First-principles data

LAK on r²SCAN geometries gives the O atom (of those within 4 Å) whose 1s level changes most at an O vacancy (charge 0) in In-Ga-O in the amorphous phase (In:Ga at. ratio 1:2) (remark: such values missed their lab check; a learned potential made the glass; some sites include a lasting rearrangement of the glass) a ¹⁷O C_Q magnitude (mean of 9 sites) of 4.42 MHz, a ¹⁷O NMR quadrupolar coupling magnitude abs(C_Q), lowest of 9 sites of 2.51 MHz, a maximum magnitude of the ¹⁷O quadrupolar coupling constant C_Q over 9 sites of 5.63 MHz, a standard deviation (1σ) of the magnitude of the ¹⁷O quadrupolar coupling constant C_Q over 9 sites of 1.03 MHz, a mean magnitude of the ¹⁷O quadrupolar coupling constant C_Q over the 3 sites coordinated by 2 In and 1 Ga of 4.49 MHz and a mean magnitude of the ¹⁷O quadrupolar coupling constant C_Q over the 3 sites coordinated by 1 In and 2 Ga of 4.22 MHz.

HSE06 on r²SCAN geometries gives the O atom (of those within 4 Å) whose 1s level changes most at an O vacancy holding one H (charge -1; with two electrons trapped on metals) in amorphous indium gallium zinc oxide with an atomic ratio of In:Ga:Zn = 2:1:2 (remark: such values missed their lab check; a learned potential made the glass; most sites may ionize in a larger cell; some sites aren't minima in HSE06; some sites include a lasting rearrangement of the glass; most sites are probably less stable than at charge +1) a ¹⁷O C_Q magnitude (mean of 10 sites) of 4.12 MHz, a ¹⁷O NMR quadrupolar coupling magnitude abs(C_Q), lowest of 10 sites of 1.92 MHz, a maximum magnitude of the ¹⁷O quadrupolar coupling constant C_Q over 10 sites of 6.51 MHz and a standard deviation (1σ) of the magnitude of the ¹⁷O quadrupolar coupling constant C_Q over 10 sites of 1.32 MHz.

LAK on r²SCAN geometries predicts that a hydroxyl's O at interstitial H (charge -1; with two electrons trapped on metals) in glassy Ga₂O₃ (remark: such values missed their lab check; a learned potential made the glass; most sites include a lasting rearrangement of the glass; most sites are probably less stable than at charge +1) has a ¹⁷O C_Q magnitude (mean of 16 sites) of 6.28 MHz, a ¹⁷O NMR quadrupolar coupling magnitude abs(C_Q), lowest of 16 sites of 3.99 MHz, a maximum magnitude of the ¹⁷O quadrupolar coupling constant C_Q over 16 sites of 7.52 MHz and a standard deviation (1σ) of the magnitude of the ¹⁷O quadrupolar coupling constant C_Q over 16 sites of 0.99 MHz.

HSE06 on r²SCAN geometries gives the O atom (of those within 4 Å) whose 1s level changes most at an O vacancy holding one H (charge +1) in amorphous InGaZnO4 of low density (5.24 g/cm³) (remark: such values missed their lab check; a learned potential made the glass; some sites aren't minima in HSE06; some sites include a lasting rearrangement of the glass) a ¹⁷O C_Q magnitude (mean of 24 sites) of 4.45 MHz, a ¹⁷O NMR quadrupolar coupling magnitude abs(C_Q), lowest of 24 sites of 2.05 MHz, a maximum magnitude of the ¹⁷O quadrupolar coupling constant C_Q over 24 sites of 6.90 MHz, a standard deviation (1σ) of the magnitude of the ¹⁷O quadrupolar coupling constant C_Q over 24 sites of 1.27 MHz, a mean magnitude of the ¹⁷O quadrupolar coupling constant C_Q over the 5 sites coordinated by 1 Ga and 2 Zn of 5.01 MHz and a size of the quadrupole coupling C_Q of ¹⁷O (mean over the 6 sites where it's bonded to 1 In, 1 Ga and 1 Zn) of 5.23 MHz.

HSE06 on r²SCAN geometries predicts that the O atom (of those within 4 Å) whose 1s level changes most at an O vacancy holding one H (charge -1; with two electrons trapped on metals) in amorphous In-Zn oxide (In:Zn = 1:3) (remark: such values missed their lab check; a learned potential made the glass; most sites may ionize in a larger cell; some sites include a lasting rearrangement of the glass; most sites are probably less stable than at charge +1) has a ¹⁷O C_Q magnitude (mean of 9 sites) of 3.33 MHz, a ¹⁷O NMR quadrupolar coupling magnitude abs(C_Q), lowest of 9 sites of 1.87 MHz, a maximum magnitude of the ¹⁷O quadrupolar coupling constant C_Q over 9 sites of 5.96 MHz and a standard deviation (1σ) of the magnitude of the ¹⁷O quadrupolar coupling constant C_Q over 9 sites of 1.58 MHz.

r2SCAN predicts that the O atom (of those within 4 Å) whose 1s level changes most at an O vacancy (charge 0) in In-Zn-O in the amorphous phase (In:Zn at. ratio 2:1) (remark: such values missed their lab check; a learned potential made the glass; some sites may ionize in a larger cell) has a ¹⁷O C_Q magnitude (mean of 5 sites) of 3.70 MHz, a ¹⁷O NMR quadrupolar coupling magnitude abs(C_Q), lowest of 5 sites of 1.51 MHz, a maximum magnitude of the ¹⁷O quadrupolar coupling constant C_Q over 5 sites of 5.68 MHz and a standard deviation (1σ) of the magnitude of the ¹⁷O quadrupolar coupling constant C_Q over 5 sites of 1.78 MHz.

HSE06 on r²SCAN geometries gives the O atom (of those within 4 Å) whose 1s level changes most at an O vacancy (charge 0) in amorphous In-Ga-Zn oxide (In:Ga:Zn = 1:2:1) (remark: such values missed their lab check; a learned potential made the glass; some sites include a lasting rearrangement of the glass) a ¹⁷O C_Q magnitude (mean of 16 sites) of 4.99 MHz, a ¹⁷O NMR quadrupolar coupling magnitude abs(C_Q), lowest of 16 sites of 2.60 MHz, a maximum magnitude of the ¹⁷O quadrupolar coupling constant C_Q over 16 sites of 6.46 MHz, a standard deviation (1σ) of the magnitude of the ¹⁷O quadrupolar coupling constant C_Q over 16 sites of 1.31 MHz, a mean magnitude of the ¹⁷O quadrupolar coupling constant C_Q over the 4 sites coordinated by 2 Ga and 1 Zn of 5.75 MHz and a size of the quadrupole coupling C_Q of ¹⁷O (mean over the 4 sites where it's bonded to 1 In, 1 Ga and 1 Zn) of 4.90 MHz.

HSE06 on r²SCAN geometries predicts that the O atom (of those within 4 Å) whose 1s level changes most at interstitial H (charge -1) in In-Ga-O in the amorphous phase (In:Ga at. ratio 3:1) (remark: such values missed their lab check; a learned potential made the glass; some sites aren't minima in HSE06; some sites include a lasting rearrangement of the glass; most sites probably have a lower form) has a ¹⁷O C_Q magnitude (mean of 16 sites) of 4.50 MHz, a ¹⁷O NMR quadrupolar coupling magnitude abs(C_Q), lowest of 16 sites of 2.37 MHz, a maximum magnitude of the ¹⁷O quadrupolar coupling constant C_Q over 16 sites of 6.54 MHz, a standard deviation (1σ) of the magnitude of the ¹⁷O quadrupolar coupling constant C_Q over 16 sites of 1.40 MHz, a mean magnitude of the ¹⁷O quadrupolar coupling constant C_Q over the 5 sites coordinated by 2 In and 1 Ga of 5.32 MHz and a size of the quadrupole coupling C_Q of ¹⁷O (mean over the 3 sites where it's bonded to 3 In) of 5.28 MHz.

HSE06 on r²SCAN geometries gives the O atom (of those within 4 Å) whose 1s level changes most at an O vacancy (charge +2) in amorphous indium gallium zinc oxide with an atomic ratio of In:Ga:Zn = 4:1:1 (remark: such values missed their lab check; a learned potential made the glass; some sites include a lasting rearrangement of the glass) a size of the quadrupole coupling C_Q of ¹⁷O (mean over the 3 sites where it's bonded to 3 In) of 6.03 MHz.

r2SCAN predicts that the O atom (of those within 4 Å) whose 1s level changes most at interstitial H (charge -1) in amorphous indium gallium zinc oxide with an atomic ratio of In:Ga:Zn = 2:1:1 (remark: such values missed their lab check; a learned potential made the glass; some sites include a lasting rearrangement of the glass; most sites probably have a lower form) has a mean magnitude of the ¹⁷O quadrupolar coupling constant C_Q over the 3 sites coordinated by 2 In and 2 Zn of 2.88 MHz and a size of the quadrupole coupling C_Q of ¹⁷O (mean over the 3 sites where it's bonded to 1 In, 1 Ga and 1 Zn) of 4.37 MHz.

LAK on r²SCAN geometries predicts that a hydroxyl's O at interstitial H (charge -1; with two electrons trapped on metals) in In-Zn-O in the amorphous phase (In:Zn at. ratio 1:1) (remark: such values missed their lab check; a learned potential made the glass; most sites may ionize in a larger cell; some sites aren't minima in HSE06; most sites include a lasting rearrangement of the glass; most sites are probably less stable than at charge +1) has a ¹⁷O C_Q magnitude (mean of 16 sites) of 5.29 MHz, a ¹⁷O NMR quadrupolar coupling magnitude abs(C_Q), lowest of 16 sites of 2.93 MHz, a maximum magnitude of the ¹⁷O quadrupolar coupling constant C_Q over 16 sites of 6.85 MHz, a standard deviation (1σ) of the magnitude of the ¹⁷O quadrupolar coupling constant C_Q over 16 sites of 1.44 MHz, a mean magnitude of the ¹⁷O quadrupolar coupling constant C_Q over the 6 sites coordinated by 2 In and 1 Zn of 5.05 MHz and a size of the quadrupole coupling C_Q of ¹⁷O (mean over the 5 sites where it's bonded to 3 In) of 5.77 MHz.

LAK on r²SCAN geometries predicts that the O atom (of those within 4 Å) whose 1s level changes most at an O vacancy (charge 0) in Ga-Zn-O in the amorphous phase (Ga:Zn at. ratio 5:1) (remark: such values missed their lab check; a learned potential made the glass) has a ¹⁷O C_Q magnitude (mean of 7 sites) of 4.34 MHz, a ¹⁷O NMR quadrupolar coupling magnitude abs(C_Q), lowest of 7 sites of 2.14 MHz, a maximum magnitude of the ¹⁷O quadrupolar coupling constant C_Q over 7 sites of 5.28 MHz and a standard deviation (1σ) of the magnitude of the ¹⁷O quadrupolar coupling constant C_Q over 7 sites of 1.13 MHz.

r2SCAN predicts that the O atom (of those within 4 Å) whose 1s level changes most at an O vacancy holding one H (charge -1; with two electrons trapped on metals) in In-Ga-O in the amorphous phase (In:Ga at. ratio 1:1) (remark: such values missed their lab check; a learned potential made the glass; some sites may ionize in a larger cell; most sites are probably less stable than at charge +1) has a ¹⁷O C_Q magnitude (mean of 10 sites) of 3.51 MHz, a ¹⁷O NMR quadrupolar coupling magnitude abs(C_Q), lowest of 10 sites of 1.53 MHz, a maximum magnitude of the ¹⁷O quadrupolar coupling constant C_Q over 10 sites of 5.76 MHz and a standard deviation (1σ) of the magnitude of the ¹⁷O quadrupolar coupling constant C_Q over 10 sites of 1.65 MHz.

HSE06 on r²SCAN geometries predicts that the O atom (of those within 4 Å) whose 1s level changes most at interstitial H (charge -1) in In-Ga-O in the amorphous phase (In:Ga at. ratio 1:5) (remark: such values missed their lab check; a learned potential made the glass; some sites include a lasting rearrangement of the glass; most sites probably have a lower form) has a ¹⁷O C_Q magnitude (mean of 8 sites) of 5.22 MHz, a ¹⁷O NMR quadrupolar coupling magnitude abs(C_Q), lowest of 8 sites of 2.38 MHz, a maximum magnitude of the ¹⁷O quadrupolar coupling constant C_Q over 8 sites of 6.76 MHz, a standard deviation (1σ) of the magnitude of the ¹⁷O quadrupolar coupling constant C_Q over 8 sites of 1.28 MHz, a size of the quadrupole coupling C_Q of ¹⁷O (mean over the 4 sites where it's bonded to 3 Ga) of 5.76 MHz and a mean magnitude of the ¹⁷O quadrupolar coupling constant C_Q over the 3 sites coordinated by 1 In and 2 Ga of 5.43 MHz.

LAK on r²SCAN geometries gives a hydroxyl's O at interstitial H (charge -1; with two electrons trapped on metals) in amorphous indium gallium zinc oxide with an atomic ratio of In:Ga:Zn = 4:2:3 (remark: such values missed their lab check; a learned potential made the glass; most sites may ionize in a larger cell; some sites include a lasting rearrangement of the glass; most sites are probably less stable than at charge +1) a ¹⁷O C_Q magnitude (mean of 23 sites) of 5.48 MHz, a ¹⁷O NMR quadrupolar coupling magnitude abs(C_Q), lowest of 23 sites of 2.81 MHz, a maximum magnitude of the ¹⁷O quadrupolar coupling constant C_Q over 23 sites of 6.89 MHz, a standard deviation (1σ) of the magnitude of the ¹⁷O quadrupolar coupling constant C_Q over 23 sites of 0.98 MHz, a mean magnitude of the ¹⁷O quadrupolar coupling constant C_Q over the 3 sites coordinated by 1 Ga and 1 Zn of 5.58 MHz and a size of the quadrupole coupling C_Q of ¹⁷O (mean over the 4 sites where it's bonded to 2 In) of 5.93 MHz.

r2SCAN predicts that the O atom (of those within 4 Å) whose 1s level changes most at interstitial H (charge -1) in amorphous In-Ga-Zn oxide (In:Ga:Zn = 5:1:6) (remark: such values missed their lab check; a learned potential made the glass; some sites include a lasting rearrangement of the glass; most sites probably have a lower form) has a ¹⁷O C_Q magnitude (mean of 16 sites) of 3.05 MHz, a ¹⁷O NMR quadrupolar coupling magnitude abs(C_Q), lowest of 16 sites of 1.14 MHz, a maximum magnitude of the ¹⁷O quadrupolar coupling constant C_Q over 16 sites of 5.50 MHz, a standard deviation (1σ) of the magnitude of the ¹⁷O quadrupolar coupling constant C_Q over 16 sites of 1.29 MHz, a mean magnitude of the ¹⁷O quadrupolar coupling constant C_Q over the 3 sites coordinated by 2 In and 2 Zn of 2.70 MHz and a mean magnitude of the ¹⁷O quadrupolar coupling constant C_Q over the 3 sites coordinated by 1 In and 3 Zn of 2.90 MHz.